formula & symmetry & system & method & remark & result \\
\hline
In3Al2P5 & C2 & - & MS0 & doubtful & conduction-band effective mass 0.37 m_e \\
ordered Ge$_{0.25}$Si$_{0.75}$ & Pmm2, No. 25 & neutral Si vacancy defect (next to 2 Ge and 2 Si), cell size N$_{atoms}$ = 32 & mBJ & doubtful: the moment doesn't fit the electron count, so bands are partly filled on this k-mesh & total magnetic moment per cell 0.630 μ_B; largest single-site spin moment (m$_{max}$) 0.197 μ_B \\
Ba4SbTe2Br & I4/mmm & (100) surface, 10.3 Å film & HSE06 hybrid DFT & - & computed band-gap energy 1.3 eV \\
C40 NbSi2 & P6222 & (0001) surface, 11.0 Å film & DFT-LDA & doubtful: it includes the strain energy of another functional's geometry & surface formation energy 2.6 J/m2 \\